DFT results

Within HSE, a tungsten-on-plutonium substitution (WPu) in cubic PuBi (plutonium monobismuthide) (space group No. 225) (1-in-16 replacement) (remark: doubtful) is found to have a net spin moment of the cell of 78.14 μB.
orthorhombic Al5 Ni1 Pd1 Sr1 (space group No. 44) was studied in r2SCAN+rVV10, where its formation energy equals -0.57 eV per atom.
A neutral Sn vacancy (site 1 of 3) in Sn3Si13 (space group Cm) (32-atom cell, Si-rich) was studied in PET-OMat-S (machine-learned potential), where its formation energy equals 2.71 eV.
Within HSE, Hf4AuSnN2 (space group P-6m2) (remark: doubtful: it includes the strain energy of another functional's geometry) is found to have a formation energy of -1.10 eV per atom.
Within rev-vdW-DF2, a selenium-on-arsenic substitution (SeAs) (site 2 of 4) in monoclinic As2 Ba1 In2 (space group No. 10) (1-in-16 replacement) (remark: doubtful: it includes the strain energy of another functional's geometry) is found to have a substitution energy of -0.46 eV.
orthorhombic Bi1 Fe1 O4 (space group No. 65) was studied in PBEsol+DMFT, where its largest lasting moment of a d shell in the paramagnet equals 4.659 μB and its largest instantaneous moment of a d shell equals 4.694 μB.
A neutral Ir interstitial in Y8IrZn2 (space group P-1) (33-atom cell) was studied in BEEF-vdW, where its density of states within about 0.4 eV of the Fermi level equals 0.911 states/eV per atom.
The (100) surface of TiWSi4 (space group C2/m) (13.6 Å film) was studied in LDA, where its work function equals 4.72 eV.
trigonal In2 Mg7 (space group No. 162) was studied in MS0 (remark: doubtful: it includes the strain energy of another functional's geometry), where its formation energy equals -0.07 eV per atom.
The (010) surface of Rb2AgTaS4 (space group Fddd) (10.1 Å film) was studied in HSE, where its ionization energy equals 5.47 eV.
Within PET-OMat-S (machine-learned potential), a scandium-on-indium substitution (ScIn) in 3R-silver indium oxide (1-in-7 replacement) is found to have a substitution energy of -4.62 eV.
SrCaInN (space group Cmcm) was studied in r2SCAN+SOC, where its density of states within about 0.4 eV of the Fermi level equals 0.310 states/eV per atom.